Formula; Space group; Method; Weighted surface energy of the Wulff shape [J m⁻²]; Proportion of the equilibrium particle surface occupied by the dominant facet type [%]; Equilibrium morphology flatness; Elongation of the equilibrium crystal shape; E_f of a 5 nm nanoparticle [eV atom⁻¹]
BaMgF4; Cmc21; r2SCAN meta-GGA; 0.56; 46; 1.61; 1.19; -3.944